Computed values

Within a mean-field microkinetic model on r2SCAN+rVV10//rev-vdW-DF2 (worse than guessing on published processes), the thermal ALD cycle MoO2Br2 / purge / O2 / purge for Mo on Mo(321) (doses: 10 Pa for 2 s then 100 Pa for 10 s, with 5 s purges) (remark: this model missed its lab check; every site acts as a step edge in the model; saturation is unsure, as dense layers rebuild the surface; no growth of Mo, with solid MoO2 favoured; that may be false, as this functional puts deposition too far uphill) is found to have a net Mo growth per cycle (100 °C) of 0.00 atoms/nm², a net Mo growth per cycle (200 °C) of 0.00 atoms/nm², a net Mo growth per cycle (300 °C) of 0.00 atoms/nm² and a net Mo growth per cycle (400 °C) of 0.00 atoms/nm².